Rb2Cu2Mn2TeS3 [C2]
functional: PET-OMat-S (machine-learned potential)
remark: not the ground state
v_t (polycrystal): 1.635 km/s
elastic-constant Debye temperature T_D: 187.7 K

Hf6AlAs2 [P-62m], (10-10) surface plane, film 18.8 angstroms in thickness
functional: r2SCAN
surface formation energy: 1.82 J m-2

CoCu5Sn6 [R-3], (11-20) surface plane, film 3.5 angstroms in thickness
functional: r2SCAN
remark: doubtful
electronic density of states near the Fermi level (within about 0.2 eV): 0.456 states/eV per atom

Sr2Pd3ZnSi4 [P-4m2], arsenic on the silicon site (site 2 of 3), 25% As substitution
functional: r2SCAN
electronic density of states near the Fermi level (within about 0.4 eV): 0.398 states/eV per atom

Ta3RuSe8 [Cm], arsenic on the selenium site (site 2 of 4), site fraction 1/16
functional: rVV10
remark: doubtful: it relaxed to a cell whose proportions differ from the given one's by over 8%
substitution energy: 1.43 eV

LaMoO4 [C2/c], (010) surface plane, film 5.7 angstroms in thickness
functional: HSE06
EA: 2.48 eV

Ni3ZnC [Pm-3m], boron on the carbon site, site fraction 1/8
functional: LDA
remark: doubtful: it includes the strain energy of another functional's geometry
substitution energy: -0.36 eV

LaPd4Ge2 [P42/mnm]
functional: PET-OMat-S (machine-learned potential)
heat of formation: -0.75 eV atom⁻¹

UScS3 [Cmcm], Mn substituting for Sc, 1 in 6
functional: r2SCAN
electronic density of states near the Fermi level (within about 0.4 eV): 0.559 states/eV per atom
spin polarization ratio near the Fermi energy: 90.06 %
total magnetic moment per cell: 21.7 μ_B
maximum site-projected spin moment: 4.247 μ_B

CoC4N2H4Cl2, neutral N-on-C antisite in a sheet, 26-atom cell
functional: r2SCAN+rVV10
remark: doubtful
EA: 4.03 eV

Ag2In9Pb [C2/m], pair in the far arrangement
functional: HSE06
remark: doubtful: it includes the strain energy of another functional's geometry
E_int of the pair (< 0 for attraction): -0.096 eV

B2 PdCu, rhenium on the copper site, site fraction 1/16
functional: LDA
electronic density of states near the Fermi level (within about 0.4 eV): 0.540 states/eV per atom

Mg3Ag2Ga4Al2 [P-3m1], (10-10) surface plane, film 7.6 angstroms in thickness
functional: r2SCAN
surface formation energy: 1.05 J m-2

MoZnInF6 [P312], neutral indium self-interstitial, simulation box of 27 atoms
functional: r2SCAN
remark: doubtful
total magnetic moment per cell: 10 μ_B

SrCa2Ir [Cmcm], (001) surface plane, film 13.8 angstroms in thickness
functional: r2SCAN
electronic density of states near the Fermi level (within about 0.2 eV): 0.459 states/eV per atom

ordered SnPtS2.5Se1.5 [P3m1], neutral sulfur monovacancy (site 1 of 5), simulation box of 36 atoms
functional: N12
theoretical largest eigenvalue gap in the neighborhood of the Fermi level: 0.492 eV
theoretical gap between the highest occupied and lowest unoccupied levels: 0.492 eV